Calculated properties

formula & space group & system & functional & result \\
\hline
ZrZnCaS$_4$(1 0 0) surface & #91 & - & r²SCAN & surface energy σ 0.57 J/m^2 \\
TlGeSe$_3$ & #2 & - & r²SCAN & V/N 30.1 Å³ per atom \\
Cu$_2$K$_3$O$_5$(0 0 1) surface & #65 & - & r2SCAN+U & surface energy σ 0.32 J/m^2 \\
Ga$_4$PdCr$_6$ & #123 & - & PBEsol & V/N 12.6 Å³ per atom \\
SiI4 & Pa-3 & - & r²SCAN & bulk elastic modulus 4 GPa \\
MnF$_3$ & #221 & - & r2SCAN+U & shear modulus 47 GPa; E-modulus 124 GPa \\
Mn5Fe3C4 & Amm2 & - & r²SCAN & ΔH$_f$ 0.24 eV per atom \\
Co$_2$AcSi$_2$ & #139 & - & r²SCAN & D$_{calc}$ 7.56 g/cm^3; ΔE vs. competing phases -48 meV per atom; density of states at the Fermi level 0.68 per eV per atom \\
SnGaTe(0001) surface & #166 & - & r2SCAN+rVV10 & surface energy σ 0.12 J/m^2 \\
Au$_2$PdFe & #123 & double counting: fixed, bands: r2scan, kelvin: 600 & r2SCAN+DMFT at 600 K with a fixed double counting, paramagnetic & energy gap from paramagnetic DMFT 0.0 eV; largest screened local moment along one axis from paramagnetic DMFT 2.84 Bohr magnetons; maximum instantaneous local moment along a single axis (DMFT) 2.92 Bohr magnetons \\
Ru$_3$FeCaKP$_4$ & #25 & - & r²SCAN & bulk elastic modulus 72 GPa \\
TiGaSbO$_6$ & #18 & - & r2SCAN+rVV10 & D$_{calc}$ 5.84 g/cm^3; ΔE vs. competing phases -3 meV per atom; cohesive energy (E$_{coh}$) 5.47 eV per atom \\
Ni2AuF6 & P21/c & - & r2SCAN+U & shear modulus 29 GPa; E-modulus 77 GPa \\
Zn$_2$VHf & #156 & - & r²SCAN & V/N 16.1 Å³ per atom \\
LaAl4Si3 & C2/m & - & r²SCAN & ΔH$_f$ -0.19 eV per atom \\
GaFe$_3$O$_6$ & #146 & - & r2SCAN+U & D$_{calc}$ 5.51 g/cm^3; ΔE vs. competing phases 23 meV per atom \\